crystal; case; method; remark; result
(0001) face of ruthenium with atomic oxygen adsorbed in one of every four hcp hollows (2×2 periodicity); "tetrakis(dimethylamido)hafnium adsorbed on a full inhibitor layer of (dimethylamino)trimethylsilane (bound by SiMe3(NMe2) → SiC3H9* + C2H6N*; 1.1 per nm²), surface cell area 1.76 nm²"; transition-state theory on optB88-vdW//r2SCAN+rVV10; "not checked against measurements; with estimated vibrations"; "Arrhenius activation energy of molecular desorption at 250 °C 1.06 eV; lg(k_des/s⁻¹), molecular desorption, T = 150 °C 6.4; lg(k_des/s⁻¹), molecular desorption, T = 250 °C 8.9; lg(k_des/s⁻¹), molecular desorption, T = 350 °C 10.5"
OH-terminated amorphous Al2O3 (7.2 OH nm⁻²); "bis(acetylacetonato)dioxomolybdenum adsorbed on a full inhibitor layer of (dimethylamino)trimethylsilane (bound by SiMe3(NMe2) + H* → SiC3H9* + C2H7N; 2.7 per nm²), less one molecule per cell,, surface cell area 1.11 nm²"; transition-state theory on rev-vdW-DF2//r2SCAN+rVV10; "not checked against measurements; crowded by its periodic images; one patch of a glass that a learned potential made; the slab has a lower form; with estimated vibrations"; "Arrhenius activation energy of molecular desorption at 250 °C 1.28 eV; lg(k_des/s⁻¹), molecular desorption, T = 150 °C 5.5; lg(k_des/s⁻¹), molecular desorption, T = 250 °C 8.5; lg(k_des/s⁻¹), molecular desorption, T = 350 °C 10.4"
clean (110) facet of Cu; "tricarbonyl(trimethylenemethane)ruthenium adsorbed on a full inhibitor layer of (dimethylamino)trimethylsilane (bound by SiMe3(NMe2) → SiC5H14N* + ½ H2; 1.9 per nm²), less one molecule per cell,, surface cell area 1.08 nm²"; transition-state theory on r2SCAN+rVV10; "not checked against measurements; with estimated vibrations"; "Arrhenius activation energy of molecular desorption at 250 °C 2.24 eV; log10 of the prefactor of molecular desorption in s⁻¹ at 250 °C 18.1; lg(k_des/s⁻¹), molecular desorption, T = 150 °C -8.6; lg(k_des/s⁻¹), molecular desorption, T = 250 °C -3.5; lg(k_des/s⁻¹), molecular desorption, T = 350 °C 0.0"
OH-terminated amorphous HfO2 (6.7 OH nm⁻²); "diethylzinc adsorbed on a full inhibitor layer of (dimethylamino)trimethylsilane (bound by SiMe3(NMe2) + H* → SiC3H9* + C2H7N; 2.5 per nm²), less one molecule per cell,, surface cell area 1.19 nm²"; transition-state theory on optB88-vdW//r2SCAN+rVV10; "not checked against measurements; one patch of a glass that a learned potential made; with estimated vibrations"; "Arrhenius activation energy of molecular desorption at 250 °C 0.98 eV; lg(k_des/s⁻¹), molecular desorption, T = 150 °C 6.4; lg(k_des/s⁻¹), molecular desorption, T = 250 °C 8.6; lg(k_des/s⁻¹), molecular desorption, T = 350 °C 10.1"
clean (110) facet of W; "tetrakis(dimethylamido)hafnium adsorbed on a full inhibitor layer of tris(dimethylamino)(methyl)silane (bound by SiMe(NMe2)3 → SiC5H15N2* + C2H6N*; 1.3 per nm²), surface cell area 1.48 nm²"; transition-state theory on r2SCAN+rVV10; "not checked against measurements; the inhibitors move aside, over an unknown barrier; with estimated vibrations"; "Arrhenius activation energy of molecular desorption at 250 °C 0.82 eV; log10 of the prefactor of molecular desorption in s⁻¹ at 250 °C 19.1; lg(k_des/s⁻¹), molecular desorption, T = 150 °C 9.3; lg(k_des/s⁻¹), molecular desorption, T = 250 °C 11.2; lg(k_des/s⁻¹), molecular desorption, T = 350 °C 12.5"
dried non-crystalline SiO2 featuring exposed, strained Si sites and free OH groups at an areal density of 1.4 nm⁻²; "HfCl4 adsorbed on a full inhibitor layer of (dimethylamino)trimethylsilane (bound by SiMe3(NMe2) → SiC3H9* + C2H6N*; 0.7 per nm²), surface cell area 1.45 nm²"; transition-state theory on rev-vdW-DF2//r2SCAN+rVV10; "not checked against measurements; one patch of a glass that a learned potential made; the slab has a lower form; with estimated vibrations"; "Arrhenius activation energy of molecular desorption at 250 °C 0.72 eV; lg(k_des/s⁻¹), molecular desorption, T = 150 °C 9.5; lg(k_des/s⁻¹), molecular desorption, T = 250 °C 11.2; lg(k_des/s⁻¹), molecular desorption, T = 350 °C 12.3"
Si0.5Ge0.5(100), with OH on each dimer's Si and H on its Ge, on alternate sides of the row; MoF6 adsorbed, 1.22 nm² cell; transition-state theory on optB88-vdW//r2SCAN+rVV10; "not checked against measurements; an electron probably moves on adsorption; one random arrangement of the alloy"; "Arrhenius activation energy of molecular desorption at 250 °C 1.03 eV; lg(k_des/s⁻¹), molecular desorption, T = 150 °C 3.4; lg(k_des/s⁻¹), molecular desorption, T = 250 °C 5.8; lg(k_des/s⁻¹), molecular desorption, T = 350 °C 7.4; lg(k_des/s⁻¹), molecular desorption, T = 450 °C 8.5"
(0001)-oriented hexagonal La2O3 with a hydroxyl-terminated surface carrying 10.0 OH sites per nm²; "HfCl4 adsorbed on a full inhibitor layer of aniline (bound by aniline + OH* → C6H6N* + H2O; 3.3 per nm²), surface cell area 1.20 nm²"; transition-state theory on ωB97M-V//r2SCAN+rVV10; "not checked against measurements; the slab has a lower form; the surface has many forms, and lower ones may exist; with estimated vibrations"; "Arrhenius activation energy of molecular desorption at 250 °C 0.91 eV; lg(k_des/s⁻¹), molecular desorption, T = 150 °C 8.4; lg(k_des/s⁻¹), molecular desorption, T = 250 °C 10.5; lg(k_des/s⁻¹), molecular desorption, T = 350 °C 11.9"
disordered RuO2 adlayer on Ru(0001) with surface OH coverage of 3.8 per nm² (model of native RuOx on Ru); "bis(ethylcyclopentadienyl)ruthenium adsorbed on a full inhibitor layer of butylphosphonic acid (bound by BuPO3H2 + OH* → PC4H10O3* + H2O; 3.8 per nm²), less one molecule per cell,, surface cell area 1.57 nm²"; transition-state theory on r2SCAN+rVV10; "not checked against measurements; its electronic state is in doubt; one patch of a glass that a learned potential made; the reference layer relaxed to a lower form; with estimated vibrations"; "Arrhenius activation energy of molecular desorption at 250 °C 0.80 eV; log10 of the prefactor of molecular desorption in s⁻¹ at 250 °C 18.2; lg(k_des/s⁻¹), molecular desorption, T = 150 °C 8.6; lg(k_des/s⁻¹), molecular desorption, T = 250 °C 10.5; lg(k_des/s⁻¹), molecular desorption, T = 350 °C 11.7"
(0001) surface of wurtzite CoO bearing 5.7 bridging OH groups per square nanometre, representing cobalt native oxide; "tricarbonyl(trimethylenemethane)ruthenium adsorbed on a full inhibitor layer of butylphosphonic acid (bound by BuPO3H2 → PC4H10O3* + H*; 2.8 per nm²), less one molecule per cell,, surface cell area 1.40 nm²"; transition-state theory on rev-vdW-DF2//r2SCAN+rVV10; "not checked against measurements; this method nearly closes the oxide's gap; with estimated vibrations"; "Arrhenius activation energy of molecular desorption at 250 °C 0.72 eV; lg(k_des/s⁻¹), molecular desorption, T = 150 °C 8.9; lg(k_des/s⁻¹), molecular desorption, T = 250 °C 10.6; lg(k_des/s⁻¹), molecular desorption, T = 350 °C 11.7"
bare cubic TaN(100), distorted; "tetrakis(dimethylamido)hafnium adsorbed on a full inhibitor layer of aniline (bound by aniline → C6H6N* + ½ H2; 3.9 per nm²), 1.54 nm² cell"; transition-state theory on r2SCAN+rVV10; "not checked against measurements; its electronic state is in doubt; the ideal slab's distortion is peculiar to this cell; with estimated vibrations"; "Arrhenius activation energy of molecular desorption at 250 °C 0.71 eV; log10 of the prefactor of molecular desorption in s⁻¹ at 250 °C 19.1; lg(k_des/s⁻¹), molecular desorption, T = 150 °C 10.6; lg(k_des/s⁻¹), molecular desorption, T = 250 °C 12.3"
clean (110) facet of Mo; "MoO2Cl2 adsorbed on a full inhibitor layer of hexanethiol (bound by HexSH → C6H13S* + ½ H2; 5.9 per nm²), surface cell area 1.54 nm²"; transition-state theory on r2SCAN+rVV10; "not checked against measurements; it binds more strongly between the inhibitors; with estimated vibrations"; "Arrhenius activation energy of molecular desorption at 400 °C 0.54 eV; log10 of the prefactor of molecular desorption in s⁻¹ at 400 °C 16.4; lg(k_des/s⁻¹), molecular desorption, T = 250 °C 11.2; lg(k_des/s⁻¹), molecular desorption, T = 400 °C 12.4; lg(k_des/s⁻¹), molecular desorption, T = 550 °C 13.1"